InCrSbF₆ (P1) was studied in r2SCAN+U+rVV10, where its elastic stiffness C11 equals 23.2 GPa, its elastic stiffness C12 equals 15.2 GPa, its elastic stiffness C13 equals 14.8 GPa, its elastic stiffness C22 equals 51.6 GPa, its elastic stiffness C23 equals 25.6 GPa and its elastic stiffness C33 equals 43.5 GPa. Within r2SCAN meta-GGA, rutile-type OsO₂ is found to have an elastic stiffness C11 of 346 GPa, an elastic stiffness C12 of 297 GPa, an elastic stiffness C13 of 223 GPa, an elastic stiffness C33 of 690 GPa, an elastic stiffness C44 of 116 GPa and an elastic stiffness C66 of 272 GPa. Within r2SCAN meta-GGA, HfCu2Zn5 (Immm) is found to have an elastic stiffness C11 of 139 GPa, an elastic stiffness C12 of 105 GPa, an elastic stiffness C13 of 82.6 GPa, an elastic stiffness C22 of 179 GPa, an elastic stiffness C23 of 88.9 GPa and an elastic stiffness C33 of 206 GPa. MgGaAlTe₂Se₂ (P1) was studied in r2SCAN+rVV10, where its elastic stiffness C45 equals -0.4 GPa, its elastic stiffness C46 equals 1.4 GPa and its elastic stiffness C56 equals -0.5 GPa. Within r2SCAN meta-GGA, La₂AuGa₁₀ (I4/mmm) is found to have an elastic stiffness C11 of 102 GPa, an elastic stiffness C12 of 76.0 GPa, an elastic stiffness C13 of 53.7 GPa, an elastic stiffness C33 of 140 GPa, an elastic stiffness C44 of 52.5 GPa and an elastic stiffness C66 of 38.1 GPa. Rb2C2O4 (P21/c) was studied in r2SCAN meta-GGA, where its elastic stiffness C11 equals 42.2 GPa, its elastic stiffness C12 equals 18.3 GPa, its elastic stiffness C13 equals 15.6 GPa, its elastic stiffness C22 equals 37.9 GPa, its elastic stiffness C23 equals 18.1 GPa and its elastic stiffness C33 equals 52.1 GPa. C₂₂H₂₈K₂O₁₄ (P1̄) was studied in r2SCAN+rVV10, where its elastic stiffness C11 equals 21.2 GPa, its elastic stiffness C12 equals 19.7 GPa, its elastic stiffness C13 equals 17.8 GPa, its elastic stiffness C22 equals 46.8 GPa, its elastic stiffness C23 equals 15.8 GPa and its elastic stiffness C33 equals 53.1 GPa. Within r2SCAN meta-GGA, Ti3O5(SeO3) (P1) is found to have an elastic stiffness C24 of 4.2 GPa, an elastic stiffness C25 of -3.3 GPa, an elastic stiffness C26 of 6.6 GPa, an elastic stiffness C34 of 12.7 GPa, an elastic stiffness C35 of -23.1 GPa and an elastic stiffness C36 of -7.5 GPa.